At the PBEsol level, GaInN₂ (space group P3m1) shows a Hill-averaged shear modulus GH of 71.23 GPa, a polycrystalline Young's modulus (Hill) of 185.2 GPa, an elastic stiffness coefficient c11 of 249.4 GPa, an elastic stiffness coefficient c12 of 106.6 GPa and an elastic stiffness coefficient c13 of 93.25 GPa.